DFT results

ωB97X predicts that SrMnSO6 (P312) has a magnetic moment of 0.33 μB per atom.
MACE-MPA-0 (machine-learned potential) gives PdCo3Fe (P1) (ordered P1 structure) a formation energy of 0.05 eV per atom.
DFT (r2SCAN) predicts that Sc5PTe4 (Immm) has a volume of 24.1 Å³ per atom.
PET-MAD-S 1.6 (machine-learned potential) gives Ca4ZnCd (P4/nmm) a lowest optical phonon at the zone centre (negative if imaginary) of 30.75 cm⁻¹.
vdW-DF3-opt1 predicts that PbMgS2 (Pmc21) has a volume of 26.9 Å³ per atom.
hybrid DFT (HSE06) gives BaPbSnO4 (Cmc21) a volume of 16.2 Å³ per atom.
DFT-LDA gives BiLi3O4 (I-43m) a theoretical band gap of 1.41 eV.
DFT (r2SCAN) predicts that Al4CuCo2Ru (R-3m) has a lattice constant a of 4.103 Å, a lattice constant c of 20.09 Å, a density of 6.638 g/cm³ and a mean distance to the nearest neighbour of 2.503 Å.
mBEEF gives Al5CoPt4 (P4/mmm) a magnetic moment of 0.09 μB per atom.
RPA@r2SCAN gives TiNb4Mo (F-43m) a formation energy of 0.26 eV per atom.
DFT (r2SCAN) gives vacancy-ordered double perovskite PtRb2Cl6 (under biaxial strain of -0.5% in the (001) plane) (remark: doubtful) an electron effective mass of 0.74 electron masses.
hybrid DFT (HSE06) gives RuSr2S4 (I4/mmm) (at a pressure of 4 GPa) a density of states within about 0.2 eV of the Fermi level of 0.245 states/eV per atom.